First-principles data

compound  space group  theory  shortest Hf–neighbor distance in the first coordination shell [angstrom]  distance from Hf to its farthest first-shell neighbor [angstrom]
TiHfO<sub>4</sub>  #4  PBEsol  2.030  2.202